Computed values

Crystal; Space group; Case; Method; Remark; Result
the gas-phase dissociation MoCl(NH2)⁻ → MoCl + NH2⁻; -; -; ωB97M-V//ωB97X-D3(BJ); "not checked against measurements; a ground state's spin is unsure"; reaction energy for dissociation at 0 K 3.82 eV
molecular O2 interstitial defect in amorphous InGaO (In/Ga = 2/1); -; at a site beside a void where it rests at charge 0 as a triplet O2 molecule, with O bonded to Ga at 2.33 Å, and O bonded to In at 2.41 Å, Fermi level at the conduction band minimum, against O2 gas; r²SCAN; "a learned potential made the glass; not checked against measurements, and a related check on crystals missed; without dispersion; one site in one model; includes a lasting rearrangement of the glass"; ΔEf (charge -2) 0.41 eV
Mn replacing Si at the (112)[1-10] STGB in C11b MoSi2; -; solute concentration at the boundary of 1 atom/0.82 nm²; GGA-PBEsol; "not checked against measurements; the solute relaxes over 1 Å off that site"; solute binding energy at the most stable site relative to a substitutional site in bulk MoSi2, negative if bound -0.86 eV
Si2 Ta1; P6222; randomly distributed substitutional Ta on Si sites, c = 5.8/100 per lattice site, or 9% relative to Si sites only; r²SCAN on PBEsol geometries; -; "approximate Ta share of the projected DOS at the Fermi level 87 %; approximate Si share of the projected DOS at the Fermi level 13 %"
water attack on cluster-modeled SiCN (Si(CH3)2(NH2)-NHSiH3) with Si-N bond rupture in aqueous solution; -; direct pathway with no adduct intermediate, in pure water, 3 extra water molecules treated explicitly; PBE0-D3(BJ)/SMD//B3LYP-D4; "this method missed its lab check; a lower path may exist; ωB97M-V's Si-N barriers are far below those from measured etch rates"; "largest free energy barrier at 25 °C measured from the reactants or any preceding minimum 117.1 kJ mol⁻¹; common logarithm of the transition-state theory (TST) rate per bond per second in pure water at 25 °C -7.7"
an extra Al atom in amorphous MgAl2O4; -; charge +3, Fermi level at mid-gap, mean over cells' lowest sites; r²SCAN+rVV10 on r²SCAN geometries; "not checked against measurements; a learned potential made the glass"; "E_sol vs. bulk Al -1.83 eV; solution energy with a gas-phase Al atom as reference -5.57 eV"
monoclinic ZrO2 of space group P21/c doped with Al (6.25% of cation sites) and Si (3.12% of cation sites), compensated by vacancies on 1.56% of O sites; -; σ = 0, single SQS configuration, Zr29Al2SiO63; r²SCAN+rVV10; "not checked against measurements; the monoclinic phase is strongly distorted"; ⟨ε∞⟩ 4.69
chd adsorbed on Ni(111); -; chd: 1,3-cyclohexadiene; rev-vdW-DF2; this method missed its lab check; "chemisorption or physisorption energy (negative if bound) -1.80 eV; formation energy relative to CH4(g) and H2(g) 4.75 eV"
amorphous InGaZnO_x (In/Ga/Zn molar ratio 1/3/6); -; O atom (bonded to 1 Ga and 3 Zn at 1.87 to 2.11 Å), defect-free, melt-quenched sample 4; r²SCAN; "such values missed their lab check; a learned potential made the glass"; "¹⁷O NMR quadrupolar coupling parameter C_Q -3.26 MHz; quadrupole asymmetry parameter η 0.43"
decomposition of adsorbed Al(CH3)3I to adsorbed Al(CH3)2I and adsorbed CH3 on the Mo(110) surface; -; -; harmonic transition-state theory on optB88-vdW//rev-vdW-DF2; "the same calculation in rev-vdW-DF2 missed its lab check on barriers; an adsorbate has partly split; a pose with a barely broken bond is lower; a reactant or product has no intact minimum; further bonds break past the saddle"; "log10(kf/s⁻¹) at 200 °C 8.0; log10(kf/s⁻¹) at 300 °C 8.8; log10(kf/s⁻¹) at 400 °C 9.3"
amorphous InGaZnO_x (In/Ga/Zn molar ratio 1/4/1); -; "O vacancy (charge +1; the missing O was bonded to 1 In, 1 Ga and 1 Zn; nearest metals In at 2.0 Å, Ga at 2.1 Å, Zn at 2.2 Å, Ga at 3.3 Å and Ga at 3.7 Å)"; HSE; "not checked against measurements; a learned potential made the glass"; energy measured from the midpoint of the two neighbouring charge states' energies (never thermodynamically stable if positive) 0.65 eV
gas-phase reaction SiCl2(NH3) → SiCl2 + NH3; -; -; ωB97M(2)//PBE0-D3(BJ); not checked against measurements; DH_298 (bond dissociation enthalpy) 86.1 kJ mol⁻¹
gas-phase dissociation TaCl3(OiPr) → TaCl3 + OiPr; -; -; B2GP-PLYP-D3(BJ)//ωB97X-D3(BJ); "not checked against measurements; a ground state's spin is unsure"; BDE at 0 K 4.80 eV
Au; Fm-3m; no grain boundaries, completely diffuse surface scattering, orientation average; r²SCAN + a Boltzmann size-effect model; not checked against measurements; "ρ(295 K) of a square wire, w = h = 5 nm 19.4 uOhm cm; ρ(295 K) of a square wire, w = h = 10 nm 11.1 uOhm cm; ρ(295 K) of a square wire, w = h = 20 nm 6.93 uOhm cm; ρ(295 K) of a square wire, w = h = 50 nm 4.38 uOhm cm"
the gas-phase dissociative ionization e⁻ + YF → Y⁺ + F + 2 e⁻; -; -; r²SCAN-D4//ωB97X-D3(BJ); "not checked against measurements; a ground state's spin is unsure"; thermochemical onset at 0 K 12.79 eV
the reaction CH3NHC* → CH3NC* + H* on Si-terminated MnP-type RhSi(011) (axes b < a < c); -; -; harmonic transition-state theory on rev-vdW-DF2; this method missed its lab check on barriers; "log10(kf/s⁻¹) at 200 °C 4.2; log10(kf/s⁻¹) at 300 °C 5.8; log10(kf/s⁻¹) at 400 °C 6.9; log10(k_rev/s⁻¹) at 300 °C, per site at unit coverages 4.2"